Computed values

trigonal intermetallic Ru5Co3 (P3m1, No. 156), (11-20)-oriented surface, slab thickness = 5.3 Å by PBEsol => mean distance to the nearest neighbour 2.433 Å, distance between the film's outermost nuclei 3.855 Å, shortest distance between two atoms 2.305 Å
tetragonal intermetallic RhPdZnAl (P4mm, No. 99), (110)-oriented surface, slab thickness = 10.7 Å by r2SCAN => mean distance to the nearest neighbour 2.541 Å, distance between the film's outermost nuclei 8.716 Å, shortest distance between two atoms 2.453 Å
Ti2Nb3Ru5, (100) film, about 13 Å thick ({211} on the underlying cubic axes), with Co for the outermost Ru by PBEsol => mean distance to the nearest neighbour 2.538 Å, height between the outermost atoms 11.28 Å, distance from a replaced site to the nearest atom of the rest of the film 2.299 Å
Zr3NbBi, (001) film, about 11 Å thick (on the ordered crystal's own axes), with As for the outermost Bi by PBEsol => mean distance to the nearest neighbour 2.760 Å, height between the outermost atoms 8.345 Å, distance from a replaced site to the nearest atom of the rest of the film 2.694 Å
monoclinic intermetallic Ca2ZnGa6 (C2/m, No. 12), (110)-oriented surface, slab thickness = 5.0 Å by r2SCAN => mean distance to the nearest neighbour 2.623 Å, distance between the film's outermost nuclei 3.674 Å, shortest distance between two atoms 2.517 Å
Ag2RhCl6 (R-3), sheet, 2 layers by r2SCAN+D3(BJ) => mean distance to the nearest neighbour 2.413 Å, height between the outermost atoms 8.198 Å, mean spacing of the layers 5.484 Å
tetragonal intermetallic MoRhPt (I4mm, No. 107), (110)-oriented surface, slab thickness = 5.8 Å by r2SCAN => mean distance to the nearest neighbour 2.623 Å, distance between the film's outermost nuclei 3.837 Å, shortest distance between two atoms 2.555 Å
orthorhombic potassium indium sulfide (KInS) (Cmcm, No. 63), (001)-oriented surface, slab thickness = 15.0 Å by r2SCAN => mean distance to the nearest neighbour 2.775 Å, distance between the film's outermost nuclei 12.44 Å, shortest distance between two atoms 2.598 Å
tetragonal intermetallic BaMgGa3 (I-4m2, No. 119), (100)-oriented surface, slab thickness = 6.8 Å by PBEsol => mean distance to the nearest neighbour 2.806 Å, distance between the film's outermost nuclei 4.718 Å, shortest distance between two atoms 2.589 Å
rhombohedral ZnGa4As4S (R3m, No. 160), (11-20)-oriented surface, slab thickness = 6.0 Å by HSE06 => mean distance to the nearest neighbour 2.396 Å, distance between the film's outermost nuclei 4.511 Å, shortest distance between two atoms 2.243 Å
tetragonal Cd2OTe (I-42d, No. 122), (110)-oriented surface, slab thickness = 6.1 Å by r2SCAN => mean distance to the nearest neighbour 2.286 Å, distance between the film's outermost nuclei 5.483 Å, shortest distance between two atoms 2.094 Å
tetragonal intermetallic ScPdAg (I4mm, No. 107), (100)-oriented surface, slab thickness = 8.5 Å by r2SCAN => mean distance to the nearest neighbour 2.729 Å, distance between the film's outermost nuclei 7.043 Å, shortest distance between two atoms 2.640 Å
orthorhombic intermetallic Pt5Pd4 (Immm, No. 71), (001)-oriented surface, slab thickness = 11.7 Å by r2SCAN => mean distance to the nearest neighbour 2.728 Å, distance between the film's outermost nuclei 9.907 Å, shortest distance between two atoms 2.697 Å
SnSe, (110) film, about 8 Å thick, with Te for the outermost Se by PBEsol => mean distance to the nearest neighbour 2.883 Å, height between the outermost atoms 6.815 Å, distance from a replaced site to the nearest atom of the rest of the film 2.974 Å
orthorhombic intermetallic Ru3Rh2CoAl6 (Immm, No. 71), (001)-oriented surface, slab thickness = 6.3 Å by r2SCAN => mean distance to the nearest neighbour 2.513 Å, distance between the film's outermost nuclei 4.106 Å, shortest distance between two atoms 2.487 Å
tetragonal intermetallic ZrPd2Cu (I4/mmm, No. 139), (100)-oriented surface, slab thickness = 3.9 Å by r2SCAN => mean distance to the nearest neighbour 2.705 Å, distance between the film's outermost nuclei 1.957 Å, shortest distance between two atoms 2.696 Å